Calculations on Ti2RuAl3 (I-4m2) (+1.2% biaxial strain in the (001) plane) with PET-OMat-S (machine-learned potential) yield an energy difference ΔE with respect to the unstrained lattice of 2.259 meV atom⁻¹ and an average in-plane stress (σxx + σyy)/2 (tensile > 0) of 2.228 GPa.
Calculations on MgZrTiO₅ (Amm2, orthorhombic) (shear strain of +3% between the [100] and [010] directions) with SCAN yield an energy difference ΔE with respect to the unstrained lattice of 2.896 meV atom⁻¹ and a shear stress of 2.521 GPa.
Calculations on ordered Mg₀.₅Zn₀.₅O (R3m, rhombohedral) (+1% isotropic strain within the (101̄0) plane) with GGA-PBE yield an energy difference ΔE with respect to the unstrained lattice of 1.299 meV atom⁻¹ and an average in-plane stress (σxx + σyy)/2 (tensile > 0) of 1.855 GPa.
Calculations on TaW₂N₃ (P6̄2c, hexagonal) (+2.4% isotropic strain within the (0001) plane) with MACE-MPA-0 (machine-learned potential) yield an energy difference ΔE with respect to the unstrained lattice of 26.26 meV atom⁻¹ and an average in-plane stress (σxx + σyy)/2 (tensile > 0) of 15.38 GPa.
With GGA-PBE, we obtain for 2H-SiC (P63mc) (-0.5% biaxial strain in the (0001) plane) an energy difference ΔE with respect to the unstrained lattice of 0.995 meV atom⁻¹ and an average in-plane stress (σxx + σyy)/2 (tensile > 0) of -2.991 GPa.
Calculations on In₅AlP₃As₃ (P3m1, trigonal) (shear strain of +3.6% between the [112̄0] and [11̄00] directions) with PET-OMAD-S (machine-learned potential) yield an energy difference ΔE with respect to the unstrained lattice of 3.462 meV atom⁻¹ and a shear stress of 1.176 GPa.
With PET-OMat-S (machine-learned potential), we obtain for K₂NaGaAs₂ (Ibam, orthorhombic) (-2% isotropic strain within the (001) plane) an energy difference ΔE with respect to the unstrained lattice of 3.102 meV atom⁻¹ and an average in-plane stress (σxx + σyy)/2 (tensile > 0) of -0.932 GPa.
With CHGNet 0.3.0 (machine-learned potential), we obtain for Ti3MoSi8 (C222) (-0.5% biaxial strain in the (001) plane) an energy difference ΔE with respect to the unstrained lattice of 0.424 meV atom⁻¹ and an average in-plane stress (σxx + σyy)/2 (tensile > 0) of -0.951 GPa.